{"formula": "V_Si near the interface of SiO2 on strain-relaxed Si0.25Ge0.75(001)", "case": "1.0 Å into the Si0.25Ge0.75 from interface 1, at a site bonded to 1 Ge + 1 O + 2 Si", "xc": "HISS", "remark": "one site in one model; a nearby site is lower; a lower state of another sort isn't counted; includes a wider rearrangement of the stack; its rebonding leaves an atom further out short of a bond; not converged with the cell's size; the same calculation in HSE06 missed its lab check", "U_eff (q = -1) [eV]": 0.75}
{"formula": "an O vacancy near the interface of HfO2/SiO2 on Si(001)", "case": "0.1 Å into the amorphous HfO2 from interface 3, the second interface of SiO2 with HfO2, at a site bonded to 2 Hf + 1 Si", "xc": "HISS", "remark": "one site in one model; a lower structure may be missing; the same calculation in HSE06 missed its lab check", "U_eff (q = +1) [eV]": -2.14}
{"formula": "O interstitial in an amorphous In-Zn mixed oxide (In:Zn = 5:1 by moles of metal)", "case": "at a site where it rests at charge 0 as a peroxide ion, with O bonded to Zn at 1.95 Å, In at 2.36 Å, and O bonded to Zn at 2.12 Å, In at 2.15 Å", "xc": "DD-PBE0", "remark": "a learned potential made the glass; not checked against measurements, and a related check on crystals missed; a single hole may be bound too weakly; one site in one model; includes a lasting rearrangement of the glass", "effective electron–electron correlation energy U [eV]": -1.08}
{"formula": "Ga_Al near the Al2O3/GaN(0001) interface", "case": "4.9 Å into the amorphous Al2O3 from interface 2, the N face, (000-1), of GaN against Al2O3, at a site bonded to 5 O", "xc": "r2SCAN", "remark": "one site in one model; includes a wider rearrangement of the stack; not converged with the cell's size; the same calculation in HSE06 missed its lab check", "U_eff (q = -1) [eV]": -1.75}
{"formula": "interstitial H near the interface of amorphous Al2O3 on SnO(001)", "case": "0.0 Å into the SnO from interface 1, bonded to 1 O at charge +1, bonded to 1 Sn at charge -1", "xc": "TASK", "remark": "one site in one model; includes a wider rearrangement of the stack; the H stays a proton, with its electrons on the stack's own atoms; its depth differs with its charge; the same calculation in HSE06 missed its lab check", "U_eff (q = 0) [eV]": -1.73}
{"formula": "a Ga vacancy near the interface of Al2O3 on As-terminated In0.5Ga0.5As(001)", "case": "5.4 Å into the In0.5Ga0.5As from interface 2, the lower As-terminated (001) face of In0.5Ga0.5As against Al2O3, at a site bonded to 4 As", "xc": "TASK", "remark": "one site in one model; the defect moves or rebonds away from this site; includes a wider rearrangement of the stack; not converged with the cell's size; the same calculation in HSE06 missed its lab check", "U_eff (q = 0) [eV]": -0.25}
{"formula": "S_O near the interface of monolayer MoS2 capped with amorphous HfO2", "case": "1.4 Å into the amorphous HfO2 from interface 2, at a site bonded to 3 Hf", "xc": "HISS", "remark": "one site in one model; includes a wider rearrangement of the stack; the same calculation in HSE06 missed its lab check", "U_eff (q = +1) [eV]": -2.11}
{"formula": "V_W near the a-HfO2/1L-WS2 interface", "case": "3.1 Å into the monolayer WS2 from interface 2, at a site bonded to 6 S", "xc": "TASK", "remark": "one site in one model; includes a wider rearrangement of the stack; not converged with the cell's size; a broken-symmetry spin state; the same calculation in HSE06 missed its lab check", "U_eff (q = +3) [eV]": 0.57}
{"formula": "oxygen vacancy near the SiO2/Ge(001) interface", "case": "5.3 Å into the amorphous SiO2 from interface 2, at a site bonded to 2 Si", "xc": "HSE06", "remark": "one site in one model; this method missed its lab check", "U_eff (q = +1) [eV]": -2.31}
{"formula": "near-interfacial Ag_i defect in an a-Al2O3/a-InGa3Zn2O8 stack", "case": "1.5 Å into the amorphous InGa3Zn2O8 from interface 2, bonded to 4 O at charge +3, bonded to 3 O + 1 Zn at charge +1", "xc": "TASK", "remark": "one site in one model; includes a wider rearrangement of the stack; the defect moves or rebonds away from this site; not converged with the cell's size", "U_eff (q = +2) [eV]": -0.28}
{"formula": "interstitial carbon close to the interface of nitridated SiO2 on the polar faces of 4H-SiC", "case": "0.6 Å into the amorphous SiO2 from interface 2, the C face, (000-1), of 4H-SiC against nitrided SiO2, bonded to 2 C at charge +2, bonded to 1 C + 3 Si at charge -2", "xc": "HISS", "remark": "one site in one model; includes a wider rearrangement of the stack; its rebonding leaves an atom further out short of a bond; the defect moves or rebonds away from this site; not converged with the cell's size; its depth differs with its charge; the same calculation in HSE06 missed its lab check", "U_eff (q = +1) [eV]": 3.17, "U_eff (q = 0) [eV]": 2.61, "U_eff (q = -1) [eV]": 0.54}
{"formula": "an O vacancy near the interface of amorphous Al2O3 on monolayer WSe2", "case": "2.5 Å into the amorphous Al2O3 from interface 2, at a site bonded to 3 Al", "xc": "HSE06+D3(BJ)", "remark": "one site in one model; not converged with the cell's size; a lower structure may be missing; this method missed its lab check", "U_eff (q = +1) [eV]": -1.08}
{"formula": "interstitial H atom near the interface of SiO2 with GaN(1-100)", "case": "2.9 Å into the amorphous SiO2 from interface 2, bonded to 1 O at charge +1, bonded to 2 Ga at charge -1", "xc": "HISS", "remark": "one site in one model; its depth differs with its charge; the same calculation in HSE06 missed its lab check", "U_eff (q = 0) [eV]": -2.39}
{"formula": "a Ga vacancy near the interface of pseudomorphic In0.5Ga0.5As on InP(001)", "case": "5.2 Å into the In0.5Ga0.5As from interface 1, at a site bonded to 4 As", "xc": "r2SCAN", "remark": "one site in one model; the defect moves or rebonds away from this site; not converged with the cell's size; a broken-symmetry spin state; the same calculation in HSE06 missed its lab check", "U_eff (q = 0) [eV]": -0.51}
{"formula": "an Al vacancy near the interface of pseudomorphic Al0.25Ga0.75N on GaN(0001)", "case": "3.5 Å into the Al0.25Ga0.75N from interface 2, the N face, (000-1), of GaN against Al0.25Ga0.75N, at a site bonded to 4 N", "xc": "r2SCAN", "remark": "one site in one model; a broken-symmetry spin state; the same calculation in HSE06 missed its lab check", "U_eff (q = 0) [eV]": 0.93}
{"formula": "zinc on the hafnium site near the interface of a-HfO2 on a-InGa3Zn2O8", "case": "0.9 Å into the amorphous HfO2 from interface 2, at a site bonded to 6 O", "xc": "HISS", "remark": "one site in one model; involves a charge at which the stack's own anions bond to each other; the same calculation in HSE06 missed its lab check", "U_eff (q = -1) [eV]": -0.91}
{"formula": "interstitial C near the interface of Si4O5N2 on Si(001)", "case": "0.7 Å into the Si from interface 2, bonded to 1 H + 3 Si at charge +2, bonded to 3 Si at charge -2", "xc": "HISS", "remark": "one site in one model; includes a wider rearrangement of the stack; its rebonding leaves an atom further out short of a bond; not converged with the cell's size; the same calculation in HSE06 missed its lab check", "U_eff (q = -1) [eV]": 0.33}
{"formula": "N on O's site near the interface of amorphous HfO2 on amorphous In3GaZn2O8", "case": "0.5 Å into the amorphous HfO2 from interface 1, at a site bonded to 2 Hf + 1 In + 1 Zn", "xc": "HISS", "remark": "one site in one model; includes a wider rearrangement of the stack; not converged with the cell's size; the same calculation in HSE06 missed its lab check", "U_eff (q = +4) [eV]": 1.56, "U_eff (q = +3) [eV]": -1.67, "U_eff (q = +2) [eV]": 0.44, "U_eff (q = +1) [eV]": 0.52}
{"formula": "interstitial H near the interface of Si3N4 with GaN of either polarity", "case": "2.3 Å into the GaN from interface 1, the Ga face, (0001), of GaN against Si3N4, bonded to 1 N at charge +1, bonded to 2 Ga at charge -1", "xc": "HISS", "remark": "one site in one model; the same calculation in HSE06 missed its lab check", "U_eff (q = 0) [eV]": -2.03}
{"formula": "interstitial H near the interface of Al2O3 on Ge(001)", "case": "6.8 Å into the Ge from interface 2, the lower (001) face of Ge against Al2O3, bonded to 2 Ge at charge +1, bonded to 1 Ge at charge -1", "xc": "r2SCAN", "remark": "one site in one model; not converged with the cell's size; the same calculation in HSE06 missed its lab check", "U_eff (q = 0) [eV]": -0.01}
{"formula": "near-interfacial F_i defect in an a-Al2O3/a-InGaZn4O7 stack", "case": "0.1 Å into the amorphous Al2O3 from interface 1, bonded to 1 Al + 1 Zn at charge +1, bonded to 2 Al at charge -1", "xc": "HSE06", "remark": "one site in one model; includes a wider rearrangement of the stack; involves a charge at which the stack's own anions bond to each other; the defect moves or rebonds away from this site; not converged with the cell's size; this method missed its lab check", "U_eff (q = 0) [eV]": -0.33}
{"formula": "near-interfacial O_i defect in an a-HfO2/a-SiO2 stack", "case": "1.0 Å into the amorphous HfO2 from interface 2, bonded to 2 Hf + 1 O at charge +2, bonded to 2 Hf + 1 Si at charge -2", "xc": "HSE06", "remark": "one site in one model; the defect moves or rebonds away from this site; this method missed its lab check", "U_eff (q = +1) [eV]": -1.10, "U_eff (q = 0) [eV]": 2.11}
{"formula": "O vacancy near the SiO2/polar-Al0.25Ga0.75N interfaces", "case": "2.6 Å into the amorphous SiO2 from interface 1, the metal face, (0001), of Al0.25Ga0.75N against SiO2, at a site bonded to 2 Si", "xc": "TASK", "remark": "one site in one model; the same calculation in HSE06 missed its lab check", "U_eff (q = +1) [eV]": -0.99}
{"formula": "an N vacancy near the interface of SiO2 on Si3N4 (model 2)", "case": "6.3 Å into the amorphous Si3N4 from interface 2, at a site bonded to 3 Si", "xc": "HSE06", "remark": "one site in one model; the defect moves or rebonds away from this site; not converged with the cell's size; this method missed its lab check", "U_eff (q = -1) [eV]": 1.62, "U_eff (q = -2) [eV]": -0.26}
{"formula": "a Ga vacancy near the interface of Al2SiO5 on GaN(0001)", "case": "6.1 Å into the GaN from interface 1, the Ga face, (0001), of GaN against Al2SiO5, at a site bonded to 4 N", "xc": "HISS", "remark": "one site in one model; the same calculation in HSE06 missed its lab check", "U_eff (q = -1) [eV]": 0.48, "U_eff (q = -2) [eV]": 0.40}
{"formula": "interstitial O near the interface of amorphous HfO2 on amorphous InGaZn4O7", "case": "0.3 Å into the amorphous HfO2 from interface 2, bonded to 1 O at charge +2, bonded to 1 Hf + 1 In + 1 Zn at charge -2", "xc": "HISS", "remark": "one site in one model; includes a wider rearrangement of the stack; the defect moves or rebonds away from this site; not converged with the cell's size; the same calculation in HSE06 missed its lab check", "U_eff (q = -1) [eV]": -0.67}
{"formula": "an Al vacancy near the interface of Si3N4 on the polar faces of Al0.25Ga0.75N", "case": "5.8 Å into the Al0.25Ga0.75N from interface 1, the metal face, (0001), of Al0.25Ga0.75N against Si3N4, at a site bonded to 4 N", "xc": "r2SCAN", "remark": "one site in one model; the same calculation in HSE06 missed its lab check", "U_eff (q = -1) [eV]": 0.36, "U_eff (q = -2) [eV]": 0.40}
{"formula": "O vacancy near the interface of monoclinic ZrO2(001) on amorphous SiO2", "case": "1.9 Å into the amorphous SiO2 from interface 2, at a site bonded to 2 Si", "xc": "r2SCAN", "remark": "one site in one model; not converged with the cell's size; the same calculation in HSE06 missed its lab check", "U_eff (q = +1) [eV]": -2.91}
{"formula": "a P vacancy near the interface of pseudomorphic In0.5Ga0.5P on GaAs(001)", "case": "0.7 Å into the In0.5Ga0.5P from interface 1, at a site bonded to 3 Ga + 1 In", "xc": "TASK", "remark": "one site in one model; not converged with the cell's size; the same calculation in HSE06 missed its lab check", "U_eff (q = 0) [eV]": 0.14, "U_eff (q = -1) [eV]": 0.54}
{"formula": "interstitial H defect in the near-interface region of model 2 of the SiO2/Si(001) stack", "case": "1.4 Å into the Si from interface 1, bonded to 2 Si at charge +1, bonded to 1 Si at charge -1", "xc": "HISS", "remark": "one site in one model; includes a wider rearrangement of the stack; the same calculation in HSE06 missed its lab check", "U_eff (q = 0) [eV]": 0.59}
{"formula": "substitutional N at the O site in low-density amorphous InGaZnO4 (ρ = 4.75 g/cm³)", "case": "at an O site originally bonded to Ga at 1.84 Å, In at 2.04 Å, In at 2.11 Å", "xc": "HISS", "remark": "a learned potential made the glass; not checked against measurements, and a related check on crystals missed; a single hole may be bound too weakly; one site in one model", "effective electron–electron correlation energy U [eV]": -0.37}
{"formula": "interstitial H near the interface of SiO2 on Si0.75Ge0.25(110) strained to Si", "case": "9.4 Å into the Si0.75Ge0.25 from interface 2, bonded to 1 Ge + 1 Si at charge +1, bonded to 1 Si at charge -1", "xc": "HSE06", "remark": "one site in one model; includes a wider rearrangement of the stack; its depth differs with its charge; this method missed its lab check", "U_eff (q = 0) [eV]": -0.41}